Crystal & Space group & System & Theory & Result & experiment \\
\hline
GeSi & Cm, #8 & - & GFN1-xTB (tight binding) & computed bandgap 0.32 eV & Si0.5Ge0.5 (alloy, amorphous): optical gap = 1.43 eV (film, hydrogenated a-Si,Ge:H, about 50 at.% Ge, magnetron sputtered, Tauc plot) \\
CGa₃Ni₉ & P4/mmm, #123 & -0.75% biaxial strain in the (001) plane & PBE & lattice parameter a 3.695 Å; lattice constant c 10.71 Å; density ρ 8.512 g/cm3; average nearest-neighbor distance 2.246 Å; min. Ni–1NN distance 1.847 Å; longest Ni–X distance (X = first-shell neighbor) 2.613 Å & - \\
Au₃RbSe₂ & P3̄m1, #164 & +3.6% biaxial strain in the (0001) plane, other dimensions held & GW (G0W0@PBE) & computed bandgap 2.15 eV & - \\
Nb₂PdS₆ & - & nanosheet & PBE & work function φ 5.65 eV & - \\
wurtzite BeSe & P63mc & - & HSE06@PBE & computed minimum direct energy gap 4.946 eV & BeSe (zincblende, F-43m): smallest direct gap = 5.5 eV (direct gap at zone centre) \\
CGaMo₂ MAX phase & P6₃/mmc, #194 & +2.4% biaxial strain in the (0001) plane & LDA (VWN) & computed bandgap 0.00 eV & unstrained CGaMo2 (MAX phase, P63/mmc): band gap = 0 eV (a metal, no gap) \\
MnFe2Co & Pmmm & - & MEAM (force field) & frequency of the lowest Γ-point optical mode (negative values denote imaginary frequencies) 65.81 1/cm & - \\
IrPd₃ & Pm3̄m, #221 & - & PBE & VRH Poisson's ratio 0.325; polycrystalline P-wave velocity 4.787 km s⁻¹; aggregate shear-wave velocity VS 2.438 km s⁻¹; ΘD (elastic) 329.9 K & - \\